InGaZnO4 (P2/m), vacancy of Ga next to interstitial H, Ga and Zn ordered in rows, charge -1, spin 1/2, about C1 symmetry, nucleus: O with 1 Ga at 1.89 Å and 1 Zn at 2.00 Å, with the most spin by hybrid DFT (HSE06) (remark: this charge is never the stable one) -> integrated p spin density inside the atomic PAW sphere 0.650 electrons
alpha-quartz silica (P3221, trigonal), F replacing O next to H at an interstitial site, charge +1, spin 1/2, about C1 symmetry, nucleus: O with 2 Si at 1.61 to 1.62 Å, 2.32 Å from the atom with the most spin by hybrid DFT (HSE06) (remark: this charge is never the stable one) -> integrated p spin density inside the atomic PAW sphere 0.019 electrons
β-silicon nitride (P63/m, hexagonal), C replacing Si next to P replacing Si, charge 0, spin 1/2, about C1 symmetry, nucleus: N with 1 C at 1.44 Å and 2 Si at 1.75 to 1.76 Å, 1.44 Å from the atom with the most spin by hybrid DFT (HSE06) -> integrated p spin density inside the atomic PAW sphere 0.020 electrons
α-alumina (R-3c, rhombohedral), Cl replacing O next to H at an interstitial site, charge +1, spin 1/2, about C1 symmetry, nucleus: O with 4 Al at 1.84 to 1.98 Å and 1 H at 2.01 Å, 2.01 Å from the atom with the most spin by hybrid DFT (HSE06) (remark: this charge is never the stable one) -> integrated p spin density inside the atomic PAW sphere 0.041 electrons
wurtzite GaN (P63mc), interstitial N, charge 0, spin 1/2, about Cs symmetry, nucleus: N with 1 N at 1.34 Å and 2 Ga at 1.89 Å, part of the defect, 1.34 Å from the atom with the most spin by hybrid DFT (HSE06) -> integrated p spin density inside the atomic PAW sphere 0.137 electrons
ordered Hf0.5Zr0.5O2 (Pc, monoclinic), oxygen–zirconium divacancy, polar orthorhombic phase, Hf and Zr in alternate (001) planes, charge -3, spin 1/2, on the O site with 1 Hf and 2 Zr at a mean 2.11 Å, about C1 symmetry, nucleus: O with 2 Zr at 2.09 to 2.27 Å and 2 Hf at 2.12 to 2.25 Å, 2.09 Å from the atom with the most spin by hybrid DFT (HSE06) -> integrated p spin density inside the atomic PAW sphere 0.008 electrons
m-hafnium oxide, Co replacing Hf, charge -1, spin 2, about C1 symmetry, nucleus: O with 3 Hf at 2.12 to 2.21 Å and 1 Co at 2.26 Å, 2.26 Å from the atom with the most spin by hybrid DFT (HSE06) -> integrated p spin density inside the atomic PAW sphere 0.047 electrons
beta-gallium oxide, interstitial O, charge -1, spin 1/2, about Ci symmetry, nucleus: O with 2 Ga at 2.00 Å and 2 O at 2.13 Å, part of the defect and with the most spin by hybrid DFT (HSE06) (remark: this charge is never the stable one) -> integrated p spin density inside the atomic PAW sphere 0.614 electrons